Calculated properties

r2SCAN-D4//ωB97X-D3(BJ) run on the gas-phase protolysis Ti(N(CH3)2)2Cl2 + HCl → Ti(N(CH3)2)Cl3 + HN(CH3)2 (remark: the same calculation in ωB97M-V missed its lab check on activation energies) finished: enthalpy of the singlet transition state relative to the separated reactants at 298 K = -28.6 kJ/mol
r2SCAN-D4//ωB97X-D3(BJ) run on gas-phase formation of Pt(CH3O)2(CO)2 and CH4 from Pt(CH3O)(CH3)(CO)2 and CH3OH by protonolysis (remark: the same calculation in ωB97M-V missed its lab check on activation energies) finished: enthalpy of the singlet transition state relative to the separated reactants at 298 K = 156.4 kJ/mol
ωB97M-V//ωB97X-D3(BJ) run on the gas-phase protolysis Ni(EtCp)2 + N2H4 → Ni(NH2NH)(EtCp) + EtCpH, EtCpH: 1-ethylcyclopentadiene (remark: this method missed its lab check on activation energies) finished: ΔH‡(298 K) relative to separated reactants on the triplet surface = 121.4 kJ/mol
PBE0-D3(BJ)//ωB97X-D3(BJ) run on protolytic cleavage of a ligand from ScCl3 by CH3C(O)OH yielding Sc(CH3C(O)O)Cl2 and HCl in the gas phase (remark: the same calculation in ωB97M-V missed its lab check on activation energies; the saddle lies below the separated products) finished: enthalpy of the singlet transition state relative to the separated reactants at 298 K = -82.3 kJ/mol
r2SCAN-D4//ωB97X-D3(BJ) run on homogeneous gas reaction in which GeH4 and TiCl4 swap ligands to yield GeH3Cl and TiHCl3 (remark: not checked against measurements) finished: enthalpy of the singlet transition state relative to the separated reactants at 298 K = 140.5 kJ/mol
ωB97M-V//ωB97X-D3(BJ) run on gas-phase formation of TiBrCl3 and HCl from TiCl4 and HBr by protonolysis (remark: this method missed its lab check on activation energies) finished: enthalpy of the singlet transition state relative to the separated reactants at 298 K = 60.4 kJ/mol
ωB97M-V//ωB97X-D3(BJ) run on gas-phase protolysis Pt(CH3)2(cod) + (CH3)2NNH2 → Pt(CH3N(CH3)NH)(CH3)(cod) + CH4, cod: 1,5-cyclooctadiene (remark: this method missed its lab check on activation energies) finished: enthalpy of the singlet transition state relative to the separated reactants at 298 K = 137.3 kJ/mol
r2SCAN-D4//ωB97X-D3(BJ) run on gas-phase ligand-exchange pathway from Si(CH3)4 + SiH3N(CH3)2 to Si(CH3)3(N(CH3)2) + SiH3CH3 (remark: not checked against measurements) finished: enthalpy of the singlet transition state relative to the separated reactants at 298 K = 209.2 kJ/mol
ωB97M-V//ωB97X-D3(BJ) run on the gas-phase reaction Hf(MeCp)2(CH3)2 + SiF(OH)(OSiH3)2 → Hf(OSiF(OSiH3)2)(MeCp)(CH3)2 + MeCpH, second reactant: a molecular model of a silanol beside a fluoride; surface modeled: silica; MeCpH: 1-methylcyclopentadiene (remark: not checked against measurements; part of the path wasn't followed, so the barrier may be higher) finished: enthalpy of the singlet transition state relative to the separated reactants at 298 K = 48.4 kJ/mol
PBE0-D3(BJ)//ωB97X-D3(BJ) run on oxidative addition RhCl(PF3)(g) + CH3OH(g) → RhH(CH3O)Cl(PF3)(g) (remark: the same calculation in ωB97M-V missed its lab check on activation energies) finished: enthalpy of the singlet transition state relative to the separated reactants at 298 K = 14.5 kJ/mol
r2SCAN-D4//ωB97X-D3(BJ) run on gas-phase oxidative addition Cu(hfac) + CH3OH → CuH(CH3O)(hfac), hfac: hexafluoroacetylacetonate (remark: the same calculation in ωB97M-V missed its lab check on activation energies; the saddle lies below the product) finished: enthalpy of the singlet transition state relative to the separated reactants at 298 K = 34.6 kJ/mol
r2SCAN-D4//ωB97X-D3(BJ) run on oxidative addition CoH(PF3)3(g) + CH3CH2I(g) → CoH(C2H5)I(PF3)3(g) (remark: the same calculation in ωB97M-V missed its lab check on activation energies; backside and radical paths weren't searched) finished: enthalpy of the singlet transition state relative to the separated reactants at 298 K = 14.0 kJ/mol
ωB97M-V//ωB97X-D3(BJ) run on gas-phase protolysis SiH(N(CH3)2)(NH2)2 + NH3 → Si(N(CH3)2)(NH2)3 + H2 (remark: this method missed its lab check on activation energies) finished: enthalpy of the singlet transition state relative to the separated reactants at 298 K = 139.9 kJ/mol
ωB97M-V//ωB97X-D3(BJ) run on gas-phase formation of Mo(HCOO)Br3 and HBr from MoBr4 and HCOOH by protonolysis (remark: this method missed its lab check on activation energies) finished: ΔH‡(298 K) relative to separated reactants on the triplet surface = 26.4 kJ/mol
PW6B95-D3(BJ)//ωB97X-D3(BJ) run on gas-phase addition Mo((CH3)3CN)2Cl2 + SiH4 → MoH(SiH3NC(CH3)3)((CH3)3CN)Cl2 (remark: not checked against measurements) finished: enthalpy of the singlet transition state relative to the separated reactants at 298 K = 68.1 kJ/mol
PW6B95-D3(BJ)//ωB97X-D3(BJ) run on homogeneous gas reaction in which TaBr5 and SiH2I2 swap ligands to yield TaBr4I and SiH2BrI (remark: not checked against measurements) finished: enthalpy of the singlet transition state relative to the separated reactants at 298 K = 47.4 kJ/mol
ωB97M-V//ωB97X-D3(BJ) run on homogeneous gas reaction in which SiBr4 and SiH2Cl2 swap ligands to yield SiHBr3 and SiHBrCl2 (remark: not checked against measurements) finished: enthalpy of the singlet transition state relative to the separated reactants at 298 K = 180.2 kJ/mol
PW6B95-D3(BJ)//ωB97X-D3(BJ) run on the gas-phase oxidative addition Ru(C2H5)Cp(CO) + PH3 → RuH(C2H5)(PH2)Cp(CO) (remark: the same calculation in ωB97M-V missed its lab check on activation energies) finished: enthalpy of the singlet transition state relative to the separated reactants at 298 K = 3.1 kJ/mol
PBE0-D3(BJ)//ωB97X-D3(BJ) run on the gas-phase protolysis Ru(Me-amd)2(CO)2 + (CH3)3CNH2 → Ru((CH3)3CNH)(Me-amd)(CO)2 + HMe-amd, HMe-amd: N,N'-dimethylacetamidine, Me-amd: N,N'-dimethylacetamidinate (remark: the same calculation in ωB97M-V missed its lab check on activation energies; the saddle lies below the separated products) finished: enthalpy of the singlet transition state relative to the separated reactants at 298 K = -28.3 kJ/mol
ωB97M-V//ωB97X-D3(BJ) run on gas-phase ligand exchange MoHCp(CO)3 + AlCl3 → MoCpCl(CO)3 + AlHCl2 (remark: not checked against measurements; the saddle lies below the separated products) finished: enthalpy of the singlet transition state relative to the separated reactants at 298 K = 64.9 kJ/mol
PBE0-D3(BJ)//ωB97X-D3(BJ) run on gas-phase protolysis Cu(P(CH3)3)Cp + CH3OH → Cu(P(CH3)3)(CH3O) + CpH (remark: the same calculation in ωB97M-V missed its lab check on activation energies; the saddle lies below the separated products) finished: enthalpy of the singlet transition state relative to the separated reactants at 298 K = 47.5 kJ/mol
PBE0-D3(BJ)//ωB97X-D3(BJ) run on gas-phase formation of RuO(OH)2F2 and HF from RuO(OH)F3 and H2O by protonolysis (remark: the same calculation in ωB97M-V missed its lab check on activation energies) finished: enthalpy of the singlet transition state relative to the separated reactants at 298 K = 5.8 kJ/mol
CCSD(T)//ωB97X-D3(BJ) run on GeH4 + SiHCl → GeH3SiH2Cl (insertion, gas phase) (remark: the same calculation in ωB97M-V missed its lab check on activation energies; a lower saddle may exist; its basis overbinds saddles with such heavy atoms, so the barrier is probably too low) finished: enthalpy of the singlet transition state relative to the separated reactants at 298 K = 15.7 kJ/mol
PBE0-D3(BJ)//ωB97X-D3(BJ) run on the gas-phase ligand exchange Ti(CH3)I3 + Al(CH3)3 → Ti(CH3)2I2 + Al(CH3)2I (remark: not checked against measurements; the saddle lies below the separated products; a lower saddle may exist) finished: enthalpy of the singlet transition state relative to the separated reactants at 298 K = -14.1 kJ/mol